Calculated properties

compound & case & theory & remark & decadic logarithm of the rate of uptake on H-terminated Si normalised to that on SiO$_2$ (lower bound, 250 °C) & decadic logarithm of the rate of uptake on H-terminated Si normalised to that on SiO$_2$ (lower bound, 400 °C) & decadic logarithm of the rate of uptake on H-terminated Si normalised to that on SiO$_2$ (lower bound, 550 °C) & upper limit at 250 °C of log10(uptake rate on H-terminated Si / uptake rate on SiO$_2$) & upper limit at 400 °C of log10(uptake rate on H-terminated Si / uptake rate on SiO$_2$) & upper limit at 550 °C of log10(uptake rate on H-terminated Si / uptake rate on SiO$_2$) \\
\hline
H-terminated Si(100)-(2×1) (one H per dimer atom) vs. a-SiO$_2$ (4.1 OH/nm²) & initial uptake of Si2Cl6 with no inhibitor, partial pressure of the precursor: 10 Pa & transition-state theory on ωB97M-V//r2SCAN+rVV10 (no better than guessing on published processes) & r2SCAN+rVV10 missed its lab check on sticking probabilities; first steps on ideal surfaces, not a film's selectivity; one patch of a glass that a learned potential made; the limits are for a further step that takes 1 s or no time; the slab has a lower form; this approach missed its lab check on selectivity; uptake on SiO2 may be too low & -12.4 & -9.4 & -7.5 & -9.0 & -6.8 & -5.3 \\